Computed values

formula & symmetry & case & functional & result \\
\hline
Al2GeTe & I-42d & (110) surface, 14.8 Å film & HSE06 & mean distance to the nearest neighbour 2.515 Å; distance between the film's outermost nuclei 13.54 Å; shortest distance between two atoms 2.437 Å \\
Sc3AuIn2 & P4/mmm & (110) surface, 9.4 Å film & r²SCAN & surface energy 1.09 J/m² \\